DFT results

* Pt2Pd7 (space group P-62m), neutral platinum monovacancy, Pd-rich limit, 27-atom supercell: hybrid DFT (HSE06) (remark: doubtful: it includes the strain energy of another functional's geometry) ΔEf 1.2 eV
* Zr3Pd4Sb4 (space group I-42m), neutral zirconium-on-antimony antisite (site 1 of 2), 33 atoms per supercell, pure elements as reference: SevenNet-0 (machine-learned potential) ΔEf 2.5 eV
* Ca3YNi8 (space group Cm), neutral Ca-on-Ni antisite (site 2 of 4), 36-atom cell, from the pure elements: DFT (r2SCAN) ΔEf 2.4 eV
* SrZnBi2 (space group I4/mmm), neutral carbon at an interstitial site, 32 atoms per supercell, pure elements as reference: DFT (PBEsol) (remark: doubtful: it relaxed to a cell whose proportions differ from the given one's by over 8%) ΔEf 4.3 eV
* Au2AgInSb (space group P3m1), neutral silver-on-antimony antisite, 30 atoms per supercell, pure elements as reference: optB88-vdW (remark: doubtful: it includes the strain energy of another functional's geometry) ΔEf 0.0 eV
* CaAu6Zn6 (space group P6/mmm), neutral zinc-on-gold antisite (14-fold site), 39 atoms per supercell, pure elements as reference: hybrid DFT (HSE06) (remark: doubtful: it includes the strain energy of another functional's geometry) ΔEf 0.3 eV
* CaIr2SiGe (space group I4mm), neutral iridium monovacancy, 25 atoms per supercell, pure elements as reference: DFT (r2SCAN) ΔEf 2.1 eV
* HfPd14Al (space group P4/mmm), neutral palladium monovacancy (site 3 of 5), 32 atoms per supercell, pure elements as reference: PET-OMAD-S (machine-learned potential) ΔEf 1.8 eV
* Mn5PtNi6 (space group Pmmm), neutral Ni vacancy (next to 6 Mn, 4 Ni and 2 Pt), 24-atom cell, from the pure elements: BEEF-vdW (remark: doubtful: it includes the strain energy of another functional's geometry) ΔEf 1.1 eV
* Nb4InSiC2 (space group P-6m2), neutral silicon monovacancy, 32 atoms per supercell, pure elements as reference: hybrid DFT (HSE06) (remark: doubtful: it includes the strain energy of another functional's geometry) ΔEf 2.1 eV
* FeCo2PdNi4 (space group P-4m2), neutral palladium monovacancy, 32 atoms per supercell, pure elements as reference: DFT (r2SCAN) ΔEf 2.0 eV
* ScGa4Al3N8 (space group Cm), neutral Ga vacancy (site 4 of 4), 32-atom cell, from the pure elements: PET-OMat-S (machine-learned potential) ΔEf 7.1 eV
* La6IrTe2 (space group P31m), neutral interstitial lanthanum, 27 atoms per supercell, pure elements as reference: PET-OMat-S (machine-learned potential) ΔEf 2.2 eV
* ordered Ta0.5Nb0.5W3 (space group P4/mmm), neutral niobium-on-tantalum antisite, 32 atoms per supercell, pure elements as reference: r²SCAN+rVV10 ΔEf 0.1 eV
* In4Al2N3P3 (space group Cm), neutral nitrogen monovacancy (2-fold site), 36 atoms per supercell, pure elements as reference: hybrid DFT (HSE06) (remark: doubtful: it includes the strain energy of another functional's geometry) ΔEf 2.2 eV
* Pd2Ni2AgIn5 (space group P3m1), neutral indium monovacancy (site 4 of 5), 30 atoms per supercell, pure elements as reference: hybrid DFT (HSE06) (remark: doubtful: it includes the strain energy of another functional's geometry) ΔEf 2.1 eV